crystal	space group	system	theory	distance from Ga to its nearest atom (at the core, charge 0) [Å]	Löwdin charge of Ga (at the core, charge 0) [e]	distance of its best site from the core's centre (charge 0) [Å]	excess Voronoi volume of its best site in the clean core (charge 0) [%]
cubic GaAs	F-43m	Ga substituting for As at the core of the Ga-core 90° Shockley partial, Burgers vector 1/6⟨112⟩, line along ⟨110⟩, glide plane (111), core structure: glide set, with the double-period reconstruction, one defect per 16.0 Å of line	r2SCAN meta-GGA	2.42	-0.21	0.4	2.2